When the elementary step CH<sub>3</sub>NC(CH<sub>3</sub>)NC* + O* → CH<sub>2</sub>NC(CH<sub>3</sub>)NC* + OH* on Ru(10-15) is calculated with rev-vdW-DF2 (remark: not checked against measurements), the ΔE<sub>rxn</sub> (species adsorbed separately) is -0.01 eV. We ran RPBE//rev-vdW-DF2 on the elementary step CH<sub>3</sub>CH* + O* → CH<sub>2</sub>CH* + OH* on Mo(111) (remark: not checked against measurements) and found that its ΔE<sub>rxn</sub> (species adsorbed separately) is 0.10 eV.